First-principles data

We ran HSE06 on B on Si's site next to interstitial Fe in diamond cubic Si in Fd-3m (charge 0, spin 3/2, about C3v symmetry, nucleus: Fe with 1 B at 2.26 Å and 9 Si at 2.40 to 2.81 Å, part of the defect and with the most spin) (remark: transition-metal guests' couplings missed their lab check; the orbital term is left out, and may be large) and found that its ⁵⁷Fe hyperfine coupling constant A1 (principal values A1, A2, A3 in order of increasing magnitude) is -9.65 MHz, its ⁵⁷Fe hyperfine coupling constant A2 (principal values A1, A2, A3 in order of magnitude) is -17.6 MHz, its principal ⁵⁷Fe hyperfine coupling constant of largest magnitude is -17.6 MHz and its ⁵⁷Fe Fermi contact hyperfine term due to core spin polarization is -29.4 MHz. When Ta in place of Hf at the 180° domain wall on (010) in polar orthorhombic (Pca21) Hf0.5Zr0.5O2 (with the tetragonal pattern reversed and the polar layers in register, which is locally Pbca, cations ordered in planes that alternate along c, charge +1, defect at (0, 0, 0) of the non-polar parent's cell, one defect per 53 Å² of wall) is calculated with r²SCAN+rVV10, the shortest bond length of Ta at its most favourable position at the domain wall is 1.92 angstrom, the Bader charge of Ta at its most stable site at the domain wall is 3.04 e, the shortest Ta bond length in the preferred domain is 1.92 angstrom and the net Bader charge of Ta in the lower-energy domain is 3.04 e. We ran binary-encounter-Bethe (BEB) theory on Hartree-Fock orbitals with an ωB97M-V threshold on gaseous CoCl2(NH2) (name: amidodichlorocobalt) (remark: not checked against measurements; Hartree-Fock's electronic state may differ from DFT's) and found that its Maxwellian electron-impact ionization rate coefficient at Te = 2 eV is 1.6e-16 m³/s, its Maxwellian electron-impact ionization rate coefficient at Te = 3 eV is 1.6e-15 m³/s, its Maxwellian electron-impact ionization rate coefficient at Te = 5 eV is 1.3e-14 m³/s and its Maxwellian electron-impact ionization rate coefficient at Te = 10 eV is 7.2e-14 m³/s. We ran CCSD(T)//ωB97X-D3(BJ) on the gas-phase ion-pair formation e⁻ + SnHI3 → SnI3⁺ + H⁻ + e⁻ (remark: not checked against measurements) and found that its thermodynamic threshold energy at 0 K is 9.62 eV. We ran LDA on wurtzite Al0.67Sc0.33N in which Ti replaces 4.17% of the cations and C replaces 4.17% of the anions (stress-free, one quasi-random Al30Sc16Ti2C2N46 cell, lowest unconstrained path found for polarization reversal in 48 formula units) (remark: not checked against measurements) and found that its energy barrier to polarisation reversal, ΔEb is 29.6 meV per formula unit. When the reaction CN* → C* + N* on Al-terminated θ-CuAl2(001) is calculated with rev-vdW-DF2 (remark: the surface itself rearranges), the length of the breaking C-N bond in the transition state is 1.92 angstrom, the magnitude of the imaginary frequency at the transition state in the rigid-slab approximation is 328 cm⁻¹, the net Bader charge of the adsorbate at the transition state is -3.77 e and the ZPE(TS) − ZPE(reactant state) is -0.07 eV. When a Cl atom (bonded to S; one of 2 alike) of gaseous sulfuryl chloride (SO2Cl2) (isolated molecule) is calculated with RPBE ΔSCF on r²SCAN+rVV10 geometries, the Cl 2p3/2 core ionization energy (vacuum-level reference, calibrated using one measured peak) is 207.17 eV and the ΔBE(Cl 2p3/2) vs. Cl bonded to H in HCl(g) is -0.22 eV. We ran r²SCAN ΔSCF on r²SCAN+rVV10 geometries on a C atom (bonded to H, O and 2 C) of intact adsorbed AlMe2(OiPr) on alpha-quartz SiO2(0001) bearing 9.7 geminal silanol groups per square nanometer (coverage 0.70 per nm²) (remark: not checked against measurements) and found that its C 1s core-level shift with respect to C bound to H, O and 2 C in gas-phase dimethylaluminum isopropoxide is -0.33 eV, its initial-state part of the C 1s shift (relative to C bonded to H, O and 2 C in gaseous AlMe2(OiPr)) is 0.32 eV and its final-state (screening) part of the C 1s shift (relative to C bonded to H, O and 2 C in gaseous AlMe2(OiPr)) is -0.65 eV. We ran HISS + transition-state theory with a kT/h prefactor on an O-vacancy defect near the Hf0.5Zr0.5O2(100) (orthorhombic)/SiO2 (amorphous) interface (0.3 Å into the orthorhombic Hf0.5Zr0.5O2 from interface 2, total charge +1, reaction: H in the O vacancy → the vacancy + H on a nearby anion) (remark: one path at one site in one model; not checked against measurements) and found that its decadic logarithm of the forward rate constant in 1/s, corrected for zero-point energy, at 125 °C is -16.4, its decadic logarithm of the forward rate constant in 1/s, corrected for zero-point energy, at 400 °C is -4.2, its log10(k_rev/s⁻¹) with zero-point energy correction at 125 °C is -1.0 and its log10(k_rev/s⁻¹) with zero-point energy correction at 400 °C is 4.9. When solid Ti(C13H14Si)(NMe2)2 (C13H14Si has SMILES c1c[cH-]c([Si]2(c3cc[cH-]c3)CCC2)c1) (molecular crystal, space group P-1, 2 formula units per primitive cell, hypothetical packing copied from the Zr analogue) is calculated with rev-vdW-DF2 (remark: this method missed its lab check on differences between like compounds; this functional's sublimation energies depend on the pseudopotentials), the electronic energy change on sublimation (no vibrational terms) is 128.4 kJ/mol, the estimated sublimation enthalpy ΔH_sub at 298 K (static ΔE_sub − 2RT) is 123.5 kJ/mol, the negative of the intermolecular contribution to the lattice energy (−U_inter) is 132.0 kJ/mol and the single-molecule energy change on optimisation in vacuo from the solid-state geometry is -3.5 kJ/mol. When atomic Cl adsorbed on fluorinated MgO(111), with 13.1 bridging F per nm² (coverage 1.09 per nm²) is calculated with r²SCAN+rVV10, the surface preparation energy (distortion to the adsorption geometry) is 0.00 eV, the interaction energy between the distorted adsorbate and distorted surface is -0.16 eV, the non-local van der Waals contribution to the adsorption energy is -0.08 eV and the ΔZPE of adsorption is 0.01 eV. We ran r²SCAN+rVV10 on rescaled rev-vdW-DF2 geometries on one O atom filling a monovacancy 3.8 Å beneath the Ir(100) surface (O relaxes off the site) (remark: the same calculation in rev-vdW-DF2 missed its lab check on pure metals; the real surface reconstructs, unlike this one) and found that its ΔE for host + H2O(g) → host with O replacing one Ir + H2(g) + Ir(s) is 4.41 eV. When the reaction N(CH3)2* → CH3NCH2* + H* on Si/Ti-terminated C54-TiSi2(131) (axes a < b < c) is calculated with harmonic transition-state theory on RPBE//rev-vdW-DF2, the log10(kf/s⁻¹) at 200 °C is -2.8, the log10(kf/s⁻¹) at 300 °C is -0.4, the log10(kf/s⁻¹) at 400 °C is 1.4 and the log10 of the reverse rate coefficient in s⁻¹ per surface site at 300 °C, for unit coverages of the reacting species is 3.4. We ran rev-vdW-DF2//r²SCAN+rVV10 on the reaction [C4H7O]* + Ru(tmm)(CO)3 → [C4H7O]Ru(tmm)(CO)2* + CO (Ru(tmm)(CO)3 = tricarbonyl(trimethylenemethane)ruthenium) at a full inhibitor layer of butanal (bound by butanal → C4H7O* + ½ H2; 3.8 per nm²) on clean Ru(0001) (1.57 nm² cell) (remark: not checked against measurements; from a constrained structure, not a true saddle) and found that its ΔE‡ relative to the separated reactants is 2.03 eV and its ETS − EIS, with the adsorbed state as initial state (IS) is 2.55 eV. We ran rev-vdW-DF2 on r²SCAN+rVV10 geometries on the reaction Si-Si + NH3 → Si-NH2 + H-Si of one molecule with one Si-Si bond in silicon (amorphous, hydrogenated, 10 at.% H, cell formula H12Si108) (at one 2.36 Å bond picked as typical, with the attacked Si bonded to 4 Si, and the leaving Si to 4 Si at angles of 88°, 102° and 111° to the bond) (remark: not checked against measurements; a learned potential made the glass; other bonds change too; some cells of the glass have a lower form) and found that its energy of the pre-reaction complex relative to the gas-phase molecule and the bare glass is 1.24 eV. When N migration by the interstitial mechanism in HfZrO4 in Pc (an ordered alloy, path: the lowest for long-range travel along one line, charge +3) is calculated with r²SCAN (remark: a rival form or path lies close; not checked against measurements), the pressure derivative of the migration barrier, dE_m/dP is 0.2 Å^3, the rate of change of the diffusion barrier with equibiaxial tensile strain in the (001) plane is 34 meV/% and the strain derivative of the migration barrier for uniaxial stress along [100] (tensile strain positive) is -74 meV/%.